crystal	symmetry	method	effective longitudinal optical phonon frequency [meV]
GaAl3N4	Pm	r²SCAN	106
Ag5(PO4)Te	P4/nmm	r²SCAN	24
Hg3H2As2O8	C2/c	r2SCAN+rVV10 and r2SCAN	41
SrAl2S4	Fddd	r²SCAN	37
Y3CuSnS7	P63	r²SCAN	35
Hf2Pt2GaSb	I-42d	r²SCAN	23
TiGeO4	P21/c	r²SCAN	75
Cu4ZrS4	I-42m	r²SCAN	26
SrLaAuTeSe2	Cmcm	r2SCAN+rVV10 and r2SCAN	20
MoOF4	P21/c	r2SCAN+rVV10 and r2SCAN	49
melilite-type Pr2Be2GeO7	-	r²SCAN	69
CaPo	Fm-3m	r2SCAN+rVV10 and r2SCAN	25
beta-NaFeO2-type LiInS2	-	r²SCAN	42
MoTeO6	R-3	r²SCAN	79
Sr2TiSnO6	C2/m	r²SCAN	74
Mg4ZnSe5	R3m	r2SCAN+rVV10 and r2SCAN	39
calcium ferrite-type SrSc2O4	-	r²SCAN	77
SrLa2Te4	I-42d	r2SCAN+rVV10 and r2SCAN	19
Bi4MgO8	P-1	r²SCAN	47
W3MoSe8	P-6m2	r2SCAN+rVV10 and r2SCAN	34
BaScS2F	P4/mmm	r²SCAN	41
CaTaSbO6	P-31c	r²SCAN	69
AgI	F-43m	r2SCAN+rVV10 and r2SCAN	15
DyAlO3	Pnma	r²SCAN	78
Ho3CuGeS7	P63	r²SCAN	31
MgZnS2	P-4m2	r²SCAN	47
Ba3Rh(CN)3	P63/m	r²SCAN	32
Sr2InAlS5	Cmc21	r²SCAN	29
CaHI	P4/nmm	r2SCAN+rVV10 and r2SCAN	42
Tb3CuSiS7	P63	r²SCAN	31
In3AsSe6	P-1	r2SCAN+rVV10 and r2SCAN	21
BaSrMgP2	Cmc21	r2SCAN+rVV10 and r2SCAN	34